First-principles data

optB88-vdW//rev-vdW-DF2 predicts that the reaction Ru(acac)2(CO)2* → Ru(acac)2(CO)* + CO* on Ru(0001) precovered with 3.8 NH per nm² (1.59 nm² cell, acac: acetylacetonate) (remark: the same calculation in rev-vdW-DF2 missed its lab check on clean surfaces' barriers; any barrier to entering the layer is left out) has an energy of the transition state relative to the gas-phase reactant of -2.19 eV.
HSE06-D3(BJ)//r²SCAN+rVV10 gives the reaction GeH4(g) + NH2* → NH(GeH3)* + H2(g) (exchange with a surface group; the two bonds swap partners) at a surface In atom on otherwise clean InN(10-10) (a neighbouring N bears H, 1.61 nm² cell) (remark: not checked against measurements; the surface rearranged as it relaxed) an activation barrier (from an intermediate) of 1.13 eV, a transition-state energy (relative to the separated reactants) of 0.16 eV and a reverse barrier (from an intermediate) of 0.98 eV.